(21-31) twin boundary in hcp Ru with Nb solute, substituting on the most compressed Ru site, one solute atom per 0.93 nm² | r2SCAN (remark: this method missed its lab check) | segregation energy from a substitutional site in bulk Ru (negative if bound): 0.16 eV
interfacial Zn at coincident Ru(0001)/TaN(0001) (WC type, N-terminated), one solute atom per 1.01 nm², matched at 16:13 surface cells, rotated by 13.9°, TaN strained by 2.2% and 2.2% | r2SCAN (remark: not checked against measurements; an idealized interface, with no sites tried inside the TaN) | segregation energy from a substitutional site in bulk Ru (negative if bound) (most stable site): -1.01 eV
Ag at the coincidence interface of Ru(0001) with Ti(0001), one solute atom per 1.01 nm², matched at 16:13 surface cells, rotated by 13.9°, Ti strained by 2.2% and 2.2% | PBEsol (remark: not checked against measurements; an idealized interface, with no sites tried inside the Ti; a lower structure may exist) | segregation energy from a substitutional site in bulk Ru (negative if bound) (most stable site): -0.81 eV